Calculated properties

PBEsol predicts that diffusion of the pair of substitutional B and a vacancy on Si sites along the Σ5 (310)[001] symmetric tilt grain boundary in fluorite CoSi2 (remark: not checked against measurements) has a segregation energy referenced to the identical defect in bulk CoSi2 (negative values favor segregation) of -2.39 eV.